Calculated properties

monoclinic HfO₂, scandium substitutional on hafnium complexed with a lutetium substitutional on hafnium (ScHf–LuHf), charge -1, spin 1/2, about C1 symmetry, nucleus: O with 2 Hf at 2.00 to 2.09 Å and 1 Lu at 2.14 Å, 2.88 Å from the atom with the most spin
functional: PBEsol on HSE06 geometries
remark: this charge is never the stable one
¹⁷O A_iso: -4.25 MHz
anisotropic ¹⁷O hyperfine coupling constant b (A∥ = a + 2b): -7.05 MHz
nuclear quadrupole coupling constant of ¹⁷O: 1.13 MHz
spin density integrated over the atom's Voronoi cell: 0.044 electrons

monoclinic ZrO2 (space group P21/c), Al on Zr's site next to N on O's site, charge +3, spin 1/2, on the O site with 3 Zr at a mean 2.09 Å, about C1 symmetry, nucleus: O with 1 N at 1.30 Å and 2 Zr at 2.18 to 2.40 Å, 1.3 Å from the atom with the most spin
functional: PBEsol on HSE06 geometries
¹⁷O A_iso: -10.6 MHz
anisotropic ¹⁷O hyperfine coupling constant b (A∥ = a + 2b): -39.8 MHz
nuclear quadrupole coupling constant of ¹⁷O: -10.8 MHz
spin density integrated over the atom's Voronoi cell: 0.238 electrons